DFT results

rVV10 run on Zr2TiSe3Te3 [Cm], Br substituting for Se (next to 3 Zr), 1 in 9 finished: density of electronic states g(E) within roughly 0.4 eV on either side of the Fermi level = 0.438 states/eV per atom
DFT-PBEsol run on V₃Mo₈ [C2/m] finished: density of electronic states g(E) within roughly 0.4 eV on either side of the Fermi level = 0.571 states/eV per atom, Voigt–Reuss–Hill shear modulus = 110.4 GPa, aggregate Young's modulus Y (VRH) = 290.3 GPa, Poisson's ratio (Voigt–Reuss–Hill average) = 0.314, longitudinal wave velocity of the polycrystalline aggregate = 6.553 km/s, polycrystalline transverse sound velocity = 3.410 km/s
SG4 run on NbW4Mo [C2/m], (100) surface, 15.5 Å film finished: vacuum work function = 4.21 eV
hybrid DFT (HSE06) run on ZrAgAl [P6̄2m] finished: density of electronic states g(E) within roughly 0.2 eV on either side of the Fermi level = 0.258 states/eV per atom
DFT-PBEsol run on Rh6NiAl5 [Cmmm] finished: computed E_gap = 0.00 eV
r2SCAN+SOC run on CuIn5 [I4/mcm], (100) surface, 7.0 Å film finished: density of electronic states g(E) within roughly 0.2 eV on either side of the Fermi level = 0.507 states/eV per atom
vdW-DF3-opt2 run on InSb3STe5 [Cm] (remark: doubtful: it includes the strain energy of another functional's geometry) finished: ΔH_f = -0.19 eV atom⁻¹
DFT-PBEsol run on BeHg₃S₄ [P1] (remark: doubtful: it relaxed to a cell whose proportions differ from the given one's by over 8%) finished: computed gap between the highest occupied and lowest unoccupied levels = 0.195 eV
hybrid DFT (HSE06) run on Al₃P₂As [Pm] finished: computed largest spacing between adjacent energy levels near the Fermi level = 1.986 eV, computed gap between the highest occupied and lowest unoccupied levels = 1.986 eV
r2SCAN+rVV10 run on VSnS₄ (110) surface [Imma], 9.8 Å film finished: density of electronic states g(E) within roughly 0.2 eV on either side of the Fermi level = 0.212 states/eV per atom, largest on-site spin moment = 1.385 μB
DFT-PBEsol run on CsHF [C2/m], barium-on-cesium substitution (Ba_Cs), 1 in 8 finished: substitutional energy = -0.47 eV
hybrid DFT (HSE06) run on ZnGeO3 [Pnma], Bi substituting for Ge, 1 in 8 finished: computed gap between the highest occupied and lowest unoccupied levels = 0.583 eV, net μ_spin per cell = 1 μB, largest on-site spin moment = 0.170 μB
DFT (r2SCAN) run on Fe₂PdNi₆, (001) thin film, about 7 Å thick (on the ordered crystal's own axes), with Co for the outermost Ni finished: vacuum work function = 4.17 eV
hybrid DFT (HSE06) run on Fe2Ir5Ni2 [C2/m], (100) surface, 10.5 Å film (remark: not the ground state) finished: density of electronic states g(E) within roughly 0.2 eV on either side of the Fermi level = 0.403 states/eV per atom, spin polarization near the Fermi level = -15.29 %, largest on-site spin moment = 3.548 μB
hybrid DFT (HSE06) run on NiAu, (001) thin film, about 14 Å thick, with Pd for the outermost Au finished: density of electronic states g(E) within roughly 0.2 eV on either side of the Fermi level = 0.254 states/eV per atom, spin polarization near the Fermi level = -24.30 %, largest on-site spin moment = 1.050 μB
hybrid DFT (HSE06) run on TaW₅Mo₄ (110) surface [P4/mmm], 4.5 Å film finished: computed E_gap = 0.00 eV
TM run on rock-salt cadmium selenide (remark: doubtful: the average over energy may be far from the value at the Fermi level itself, and can even change the other way) finished: density of electronic states g(E) within roughly 0.4 eV on either side of the Fermi level = 0.297 states/eV per atom
DFT (r2SCAN) run on TiIn₂ (100) surface [Cmmm], 6.3 Å film finished: E_surf = 1.05 J/m²
hybrid DFT (HSE06) run on Cs₂RbFeF₆ [Fm3̄m], manganese-on-iron substitution (Mn_Fe), 1 in 4 finished: computed gap between the highest occupied and lowest unoccupied levels = 3.373 eV, net μ_spin per cell = 19 μB, largest on-site spin moment = 4.271 μB
DFT (r2SCAN) run on V₃Pd₅ [Cmmm], niobium-on-vanadium substitution (Nb_V) (next to 8 Pd and 4 V), 1 in 12 finished: substitutional energy = -0.08 eV
hybrid DFT (HSE06) run on Ca3AgIn2 [P4/mmm], (110) surface, 5.2 Å film (remark: doubtful: it includes the strain energy of another functional's geometry) finished: E_surf = 0.60 J/m²
DFT (r2SCAN) run on Zr5TaRu8Ga2 [P2/m] finished: V/N = 16.1 Å³ per atom
HISS run on Bi₂SO₆ (001) surface [C2/c], 3.9 Å film finished: valence band maximum below the vacuum level = 7.63 eV
PET-OMat-S (machine-learned potential) run on Sr5Bi3O [Fmmm], neutral Sr-on-Bi antisite (site 1 of 3), 36-atom cell, from the pure elements finished: E_form = 3.07 eV